Sr5Mn3O12F (P6_3/m) / r²SCAN+U / single-axis rms displacement u_rms (Sr, 0 K): 0.042 Å / single-axis rms displacement u_rms (Mn, 0 K): 0.040 Å / single-axis rms displacement u_rms (O, 0 K): 0.065 Å / single-axis rms displacement u_rms (F, 0 K): 0.074 Å
TaS3 (P2_1/m), free holes / r²SCAN + SOC (remark: The undoped crystal's own electrons and holes change the coefficient by 10 μV/K or more up to 10¹⁹ per cm³ at 300 K, up to 10²⁰ at 600 K and up to 10²⁰ at 900 K, and the second set's often at heavier doping and lower temperature too. Those values, of which some even have their sign reversed, hang on the gap, and on giving electrons and holes the same relaxation time. r2SCAN usually makes a gap too narrow. HSE06 gives these bands a gap of 0.49 eV) / S at carrier concentration 1e+18 cm⁻³ and T = 900 K: -15 μV/K / S at carrier concentration 1e+19 cm⁻³ and T = 900 K: -6 μV/K / S at carrier concentration 1e+20 cm⁻³ and T = 900 K: 84 μV/K / S at carrier concentration 1e+21 cm⁻³ and T = 900 K: 126 μV/K
ScSbSe3 (P2_1/m), 300 K / r²SCAN+rVV10 / κ_ph ∥ a: 4.5 W m⁻¹ K⁻¹ / LTC along the b-axis: 6.3 W m⁻¹ K⁻¹ / c-axis phonon thermal conductivity k_ph: 1.1 W m⁻¹ K⁻¹
Ti5Te4 (I4/m), 300 K / DFT (r2SCAN) (remark: These force constants put the top of the spectrum at 262 cm⁻¹, where frozen waves give 276, so the fit is doubtful) / lattice contribution to the thermal conductivity: 2.8 W m⁻¹ K⁻¹ / isotopically pure lattice thermal conductivity: 2.9 W m⁻¹ K⁻¹ / lattice thermal conductivity κ_L for 100 nm grains: 2.0 W m⁻¹ K⁻¹ / lattice contribution to the thermal diffusivity: 1.7 mm²/s / constant-volume heat capacity: 1.69 MJ/(m³ K) / heat-capacity-weighted relative anharmonic linewidth (% of phonon frequency): 2.2
Hg2As3Br (C2/c) / r²SCAN+rVV10 / r.m.s. amplitude of vibration of mercury parallel to the a axis at 298 K: 0.137 Å / rms vibrational amplitude of Hg in the b direction at 298 K: 0.134 Å / u_rms,∥c(Hg, 298 K): 0.148 Å / r.m.s. amplitude of vibration of arsenic parallel to the a axis at 298 K: 0.109 Å / rms vibrational amplitude of As in the b direction at 298 K: 0.109 Å / u_rms,∥c(As, 298 K): 0.103 Å
CaLaFeMoO6 (Pc) / r²SCAN+U and HSE06 / single-crystal elastic constant C44: 90.4 GPa / single-crystal elastic constant C55: 73.7 GPa / single-crystal elastic constant C66: 76.6 GPa / single-crystal elastic constant C15: 2.7 GPa / single-crystal elastic constant C25: 3.0 GPa / single-crystal elastic constant C35: -7.9 GPa
Zn2GaPN4 (I-4), 300 K / DFT (r2SCAN) / κ_ph ∥ a: 43 W m⁻¹ K⁻¹ / LTC along the b-axis: 43 W m⁻¹ K⁻¹ / c-axis phonon thermal conductivity k_ph: 45 W m⁻¹ K⁻¹
IrP3O9 (P-1) / DFT (r2SCAN) / high-frequency edge of the phonon DOS: 1286 cm⁻¹ / mean vibrational frequency: 544 cm⁻¹ / Debye temperature from the mean phonon frequency: 1043 K / largest frequency gap in the phonon band structure: 126 cm⁻¹ / ZPE: 101.1 meV/atom / gravimetric heat capacity at constant volume (298 K): 0.460 J/g·K
Gd5Lu3O12 (I2_12_12_1) / DFT (r2SCAN) (remark: without LO-TO splitting) / highest phonon wavenumber at q = 0 (without LO–TO splitting): 588 cm⁻¹
Sr2BiAlS5 (Cmc2_1) / DFT (r2SCAN) / static relative permittivity: 20.7
Ca2LaNbO6 (R3) / DFT (r2SCAN) / ordinary index of refraction n_o (E ⊥ c): 2.053 / refractive index for light polarized along the c axis: 2.001
BaNd2NiO5 (Immm) / r²SCAN+U / heat of formation: -3.00 eV per atom
SmOF (Pnma) / DFT (r2SCAN) (remark: without LO-TO splitting) / highest phonon wavenumber at q = 0 (without LO–TO splitting): 549 cm⁻¹
Zn2SiO5 (Imm2) / DFT (r2SCAN) / Zn-projected mean phonon frequency: 187 cm⁻¹ / Si-projected mean phonon frequency: 597 cm⁻¹ / O-projected mean phonon frequency: 484 cm⁻¹
CaBi6O4(PO4)4 (P-1), 300 K / DFT (r2SCAN) / median mean free path Λ of thermal energy carriers: 15 nm / thermal-conductivity-weighted median phonon group velocity: 2.1 km/s / median phonon scattering time for heat-carrying modes: 6.4 ps
ordered ZnSiAs1.5P0.5 (C2), free holes / HSE06 + SOC / S at carrier concentration 1e+18 cm⁻³ and T = 600 K: 560 μV/K / S at carrier concentration 1e+19 cm⁻³ and T = 600 K: 367 μV/K / S at carrier concentration 1e+20 cm⁻³ and T = 600 K: 202 μV/K / S at carrier concentration 1e+21 cm⁻³ and T = 600 K: 88 μV/K